PBEsol ΔSCF on HSE06 geometries predicts that a Hf atom (bonded to 7 O at 2.04 to 2.67 Å; 3.4 Å from the defect's centre; 2.3 Å into the amorphous HfO2 from the SiO2/HfO2 interface nearest the channel's upper face) at an O vacancy (charge +2; 3.5 Å into the amorphous HfO2 from the SiO2/HfO2 interface nearest the channel's upper face) in a stack of HfO2/SiO2 on Si(110) (remark: atoms' shifts narrowly missed their lab check; one small model of the interface; includes a wider rearrangement of the stack; atoms move off their sites; the defect has rebonded away from its first site; a final state kept from drawing electrons into an empty level; the frozen core made Hf's shifts 21% too large in test molecules) has a core-level shift (CLS) of Hf 4f from its mean binding energy inside the pristine (defect-free) amorphous HfO2 of 1.08 eV, an initial-state Hf 4f CLS vs. the mean line of the defect-free a-HfO2 interior of 1.19 eV and a Hf 4f final-state shift, referenced to the mean peak position in the interior of the pristine amorphous HfO2 of -0.11 eV. PBEsol ΔSCF on r2SCAN geometries gives the Sc-H pair (Sc_Hf–H_i) in monoclinic HfO2 (P21/c) (charge 0, atom: Hf with 7 O at 2.04 to 2.24 Å, 2.7 Å from the defect) (remark: such values missed their lab check, which had only other elements; the frozen core may make Hf's shifts 10 to 20% too large) a Hf 4f XPS chemical shift relative to the defect-free host of 0.22 eV. HSE06 ΔSCF on r2SCAN geometries gives the Al-vacancy pair (Al_Si–V_O) in zircon-type HfSiO4 (charge +1, atom: Hf with 7 O at 2.00 to 2.26 Å, 2.3 Å from the defect) (remark: such values missed their lab check, which had only other elements; the frozen core may make Hf's shifts 10 to 20% too large) a Hf 4f XPS chemical shift relative to the defect-free host of 0.61 eV. PBEsol ΔSCF on HSE06 geometries predicts that a Hf atom (bonded to 6 O at 1.99 to 2.59 Å and 1 H at 2.03 Å; bonded to the added H; 0.8 Å into the orthorhombic Hf0.5Zr0.5O2 from the interface) at an O vacancy with added 2 H (charge +2; at the interface) in a stack of orthorhombic Hf0.5Zr0.5O2(100) on amorphous SiO2 (remark: atoms' shifts narrowly missed their lab check; one small model of the interface; the alloy is an ordered stand-in; the frozen core made Hf's shifts 21% too large in test molecules) has a defect-induced shift in the Hf 4f binding energy of the same atom of 0.31 eV, a Hf 4f core-level shift in the initial-state approximation, with respect to the same atom in the absence of the defect of 0.40 eV and a screening part of the defect-induced Hf 4f core-level shift (same atom, with vs. without the defect) of -0.09 eV.